formula	symmetry	case	theory	remark	result
VW2B2	#127	-	HSE06 hybrid DFT	-	atomic volume 10.7 Å³ per atom
BaSr3Ni4Si4	#107	+1.5% isotropic strain within the (100) plane	PET-OMAD-S (machine-learned potential)	-	atomic volume 24.7 Å³ per atom
Cd2HgMgSe4	#25	lattice parameters set to Cd2HgMgS4 values	DFT (PBEsol)	-	calculated Eg^dir 0.724 eV
EuAg2GaGe	#107	-	DFT-LDA	-	magnetic moment 1.36 μB per atom
Cu2Ga2STe3	#5	+3.6% [100]/[010] shear strain	r2SCAN meta-GGA	-	strain-induced change in total energy 4.255 meV per atom; shearing stress 1.521 GPa
SnHgS2	#156	-	MACE-MPA-0 (machine-learned potential)	doubtful: it relaxed to a cell whose proportions differ from the given one's by over 8%	atomic volume 35.5 Å³ per atom
TiPtSSe3	#6	-0.75% isotropic strain within the (100) plane	PBEsol+DMFT	-	maximum PM-phase persistent d-shell moment 0.000 μ_B; largest equal-time local magnetic moment of any d shell 1.484 μ_B
IrCu	#99	-	r2SCAN meta-GGA	-	atomic volume 13.0 Å³ per atom